## reactant complex of the gas-phase reaction Hf(MeCp)2(CH3)2 + Si(O)(OSiH3)2 → Hf(OSi(CH3)(OSiH3)2)(MeCp)2(CH3), singlet; second reactant: a molecular model of a silanone, which is an Si=O; surface modeled: silica
r2SCAN-D4//ωB97X-D3(BJ) results
remark: not checked against measurements
enthalpy at 298 K relative to the separated reactants: -106.1 kJ/mol

## reactant complex (RC) of the silylation RuCl2(CO)3(g) + SiH4(g) → Ru(SiH3)Cl(CO)3(g) + HCl(g), S = 0
ωB97X-D3(BJ) results
entropy at 298 K and 1 bar relative to the separated reactants: -142.2 J/(mol K)
Ru-H distance (additional bond between the two reactants): 1.74 Å
Ru-H Mayer bond order (additional bond between the two reactants): 0.36
Cl-Si distance (additional bond between the two reactants): 2.96 Å
Cl-Si Mayer bond order (additional bond between the two reactants): 0.12
total Hirshfeld charge on the first reactant's atoms: -0.06 e

## fluorinated monoclinic HfO2(001), with 7.6 bridging F per nm², after replacing 3.8 O per nm² by 2 F each, 1.05 nm² cell
r2SCAN+rVV10 results
remark: the starting surface has a lower form
number of broken back bonds in the cell: 0.0

## CH$_3$C(O)N/Cu(111) adsorption system
rev-vdW-DF2 results
remark: this method missed its lab check
formation energy (against CH4(g), NH3(g), H2O(g) and H2(g)): 2.72 eV